DFT results

- Li32Te15 [Im-3m], no spin: r²SCAN+rVV10 average volume per atom 23 Å³ per atom
- Sr4CaO5 [P3m1]: r2SCAN average volume per atom 17 Å³ per atom
- Bi5Cu6Au(P2Se6)6 [C2]: r²SCAN+D4 average volume per atom 25 Å³ per atom
- TaVN2 [P-6m2]: r2SCAN average volume per atom 10 Å³ per atom